DFT results

PBE0-D3(BJ)/SMD//B3LYP-D4 predicts that the aqueous reaction H3PO4 + Ga(OH)2(NH2)(H2O) → NH3 + P(O)(OH)2(OGa(OH)2(H2O)) (undissociated molecules at 1 mol/L in pure water, no explicit solvent) (remark: checked against only a few measurements) has a G(products) − G(reactants) at 25 °C of 4.2 kJ/mol.
ωB97M-V/SMD//B3LYP-D4 predicts that the aqueous reaction H3PO4 + Te(GeH3)(GeH2OH) → P(O)(OH)2(OGeH2OH) + TeH(GeH3) (undissociated molecules at 1 mol/L in pure water, no explicit solvent) (remark: checked against only a few measurements) has a G(products) − G(reactants) at 25 °C of 10.1 kJ/mol and an electronic reaction energy ΔE of 13.7 kJ/mol.
DLPNO-CCSD(T)/CBS//B3LYP-D4 plus ωB97M-V/SMD solvation predicts that the process HF + SiH₃(GeH₃) → SiH₃F + GeH₄ in the aqueous phase (undissociated species, c = 1 mol/L, pure H2O as implicit solvent only) (remark: checked against only a few measurements; the continuum hydrates HF too weakly) has a G(products) − G(reactants) at 25 °C of -96.5 kJ/mol.
PBE0-D3(BJ)/SMD//B3LYP-D4 predicts that the solution-phase reaction H₂SO₄ + Si(OH)(NHSiH₃)₃ → SiH₃(NH₂) + Si(OH)(NHSiH₃)₂(OS(O)₂(OH)) with water as the solvent (undissociated species, c = 1 mol/L, pure H2O as implicit solvent only) (remark: checked against only a few measurements) has a G(products) − G(reactants) at 25 °C of -52.9 kJ/mol.
PBE0-D3(BJ)/SMD//B3LYP-D4 gives the aqueous reaction H2O + [P(O)2(OH)(OP(O)(OH)2)]⁻ → H3PO4 + [P(O)2(OH)2]⁻ (undissociated species, c = 1 mol/L, pure H2O as implicit solvent only) (remark: checked against only a few measurements) a G(products) − G(reactants) at 25 °C of 3.3 kJ/mol.
LC-ωPBE-D3(BJ)/SMD//B3LYP-D4 predicts that the process SiF₃(CH₂CH₂SiH₃) + H₂O → SiH₃(CH₂CH₃) + SiF₃(OH) in the aqueous phase (undissociated species, c = 1 mol/L, pure H2O as implicit solvent only) (remark: checked against only a few measurements) has a G(products) − G(reactants) at 25 °C of -86.6 kJ/mol.
PBE0-D3(BJ)/SMD//B3LYP-D4 predicts that the aqueous reaction H3PO4 + Si(OH)2(OSiH3)2 → H2O + Si(OH)(OSiH3)2(OP(O)(OH)2) (undissociated molecules at 1 mol/L in pure water, no explicit solvent) (remark: checked against only a few measurements) has a G(products) − G(reactants) at 25 °C of 3.3 kJ/mol.
r2SCAN-D4/SMD//B3LYP-D4 predicts that the reaction HF + Sc(OH)₂(OScF₂(H₂O))(H₂O) → ScF₃(H₂O) + Sc(OH)₃(H₂O) in water (undissociated species, c = 1 mol/L, pure H2O as implicit solvent only) (remark: checked against only a few measurements; the continuum hydrates HF too weakly) has a G(products) − G(reactants) at 25 °C of -28.2 kJ/mol.
ωB97M-V/C-PCM//B3LYP-D4 predicts that the solution-phase reaction Si(OH)₃(NH₂) + H₂SO₄ → NH₃ + Si(OH)₃(OS(O)₂(OH)) with water as the solvent (undissociated species, c = 1 mol/L, pure H2O as implicit solvent only) (remark: checked against only a few measurements) has a G(products) − G(reactants) at 25 °C of -35.7 kJ/mol.
ωB97M-V/C-PCM//B3LYP-D4 gives the process HCl + Ge(OH)₂(GeH₃)₂ → GeH₄ + GeCl(OH)₂(GeH₃) in the aqueous phase (undissociated species, c = 1 mol/L, pure H2O as implicit solvent only) (remark: checked against only a few measurements) a G(products) − G(reactants) at 25 °C of -59.6 kJ/mol.
r2SCAN-D4/SMD//B3LYP-D4 gives the process H₂O + Si(OH)₂(CH₂Cl)(OSiH₃) → SiH₃(OH) + Si(OH)₃(CH₂Cl) in the aqueous phase (undissociated species, c = 1 mol/L, pure H2O as implicit solvent only) (remark: checked against only a few measurements) a G(products) − G(reactants) at 25 °C of 6.5 kJ/mol.
PBE0-D3(BJ)/SMD//B3LYP-D4 gives the process HCl + SiH₂(GeH₃)₂ → SiH₂Cl(GeH₃) + GeH₄ in the aqueous phase (undissociated species, c = 1 mol/L, pure H2O as implicit solvent only) (remark: checked against only a few measurements) a G(products) − G(reactants) at 25 °C of -58.9 kJ/mol.
PBE0-D3(BJ)/SMD//B3LYP-D4 predicts that the conversion of H₃PO₄ and Si(OH)₂(GeH₃)₂ to Si(OH)₂(GeH₃)(OP(O)(OH)₂) and GeH₄ in aqueous medium (undissociated species, c = 1 mol/L, pure H2O as implicit solvent only) (remark: checked against only a few measurements) has a G(products) − G(reactants) at 25 °C of -91.0 kJ/mol.
DLPNO-CCSD(T)/CBS//B3LYP-D4 plus ωB97M-V/SMD solvation predicts that the aqueous reaction Si(OH)2(OSiH3)(C(CH3)3) + HF → SiF(OH)2(C(CH3)3) + SiH3(OH) (undissociated species, c = 1 mol/L, pure H2O as implicit solvent only) (remark: checked against only a few measurements; the continuum hydrates HF too weakly) has a G(products) − G(reactants) at 25 °C of -32.5 kJ/mol.
LC-ωPBE-D3(BJ)/SMD//B3LYP-D4 gives the aqueous-phase reaction between HF and Si(OH)(NH₂)₂(N(SiH₃)₂) producing SiF(OH)(NH₂)₂ and SiH₃(NHSiH₃) (undissociated species, c = 1 mol/L, pure H2O as implicit solvent only) (remark: checked against only a few measurements; the continuum hydrates HF too weakly) a G(products) − G(reactants) at 25 °C of -76.1 kJ/mol.
ωB97M-V/C-PCM//B3LYP-D4 predicts that the process HOCl + Si(OH)₂(GeH₃)₂ → HCl + Si(OH)₂(GeH₃)(OGeH₃) in the aqueous phase (undissociated species, c = 1 mol/L, pure H2O as implicit solvent only) (remark: checked against only a few measurements) has a G(products) − G(reactants) at 25 °C of -385.3 kJ/mol.